formula  case  functional  remark  result
amorphous TiO2 surface with an OH density of 4.1 nm⁻²  tricarbonyl(trimethylenemethane)ruthenium adsorbed on a full inhibitor layer of bis(dimethylamino)dimethylsilane (bound by SiMe2(NMe2)2 + H* → SiC4H12N* + C2H7N; 2.0 per nm²), less one molecule per cell,, surface cell area 1.46 nm², p = 10 Pa  transition-state theory on ωB97M-V//r²SCAN+rVV10  not checked against measurements; one patch of a glass that a learned potential made; with estimated vibrations  log10 of the equilibrium fractional coverage of the molecular (non-dissociated) precursor state at 250 °C, ignoring its reactions -6.1
amorphous SiO2 surface with an OH density of 4.1 nm⁻²  tetrakis(ethylmethylamido)hafnium adsorbed on a full inhibitor layer of trimethoxy(propyl)silane (bound by Si(nPr)(OMe)3 + H* → SiC5H13O2* + CH4O; 2.8 per nm²), less one molecule per cell,, surface cell area 1.45 nm², p = 10 Pa  transition-state theory on HSE06-D3(BJ)//r²SCAN+rVV10  not checked against measurements; crowded by its periodic images; one patch of a glass that a learned potential made; the slab has a lower form; with estimated vibrations  log10 of the equilibrium fractional coverage of the molecular (non-dissociated) precursor state at 250 °C, ignoring its reactions -6.3
amorphous Al2O3 with 7.2 OH per nm²  MoO2Br2 adsorbed on a full inhibitor layer of acetylacetone (enol) (bound by Hacac + OH* → C5H7O2* + H2O; 3.6 per nm²), less one molecule per cell,, 1.11 nm² cell, gas at 10 Pa  transition-state theory on ωB97M-V//r²SCAN+rVV10  not checked against measurements; one patch of a glass that a learned potential made; the slab has a lower form; with estimated vibrations  log10 of the equilibrium fractional coverage of the molecular (non-dissociated) precursor state at 400 °C, ignoring its reactions -4.8
bare (110) face of tungsten  tetraisopropoxohafnium adsorbed on a full inhibitor layer of bis(dimethylamino)dimethylsilane (bound by SiMe2(NMe2)2 → SiC4H12N* + C2H6N*; 1.3 per nm²), surface cell area 1.48 nm², p = 10 Pa  transition-state theory on optB88-vdW//r²SCAN+rVV10  not checked against measurements; with estimated vibrations  log10 of the equilibrium fractional coverage of the molecular (non-dissociated) precursor state at 250 °C, ignoring its reactions -5.3